Calculated properties

Formula & Space group & System & Theory & Remark & Result \\
\hline
α-quartz SiO2 & P3221 & N on O's site next to interstitial Li, net spin 1 μB at charge +1 and 0 μB at charge 0 & DD-r2SCAN & - & (0/+) defect level above the top of the valence band 4.16 eV; (0/+) defect level below the bottom of the conduction band 6.42 eV \\
uncoated beta-Ga2O3(010) & - & ordered monolayer of the phosphonic acid C18H39O3P (R-PO(OH)2 → RPO3H* + H*, R = octadecyl, H* on a surface anion), grafting density 4.37 molecules/nm², 3 per simulation cell & BEEF-vdW on rev-vdW-DF2 geometries & this kind of calculation missed its lab check; such changes were mostly too negative; protons moved, so the layer isn't quite the equation's product & coating-induced work function change Δφ from the vacuum level shift under flat-band conditions -1.04 eV \\
a-Ga-Zn-O (cation ratio Ga:Zn = 1:5) & - & O atom (bonded to 1 Ga and 3 Zn; 2.87 Å from the defect) at interstitial H (charge -1; as H on metal; nearest metals Zn at 1.7 Å, Zn at 1.7 Å, Ga at 2.9 Å, Zn at 3.2 Å and Zn at 3.2 Å) & LAK on r2SCAN geometries & such values missed their lab check; a learned potential made the glass; usually not the lowest form at this charge & C_Q(¹⁷O) 1.47 MHz \\
hexagonal NbSi2 & P6222, hexagonal & tin impurity atoms dissolved, rich limits from the elemental reference phases or the onset of spontaneous vacancy formation, neglecting secondary compound phases & PBEsol on r2SCAN geometries & not checked against measurements & activation energy for interstitial diffusion at equilibrium under Nb-rich conditions, referenced to the most stable site 6.11 eV; activation energy for interstitial diffusion at equilibrium under Si-rich conditions, referenced to the most stable site 5.12 eV \\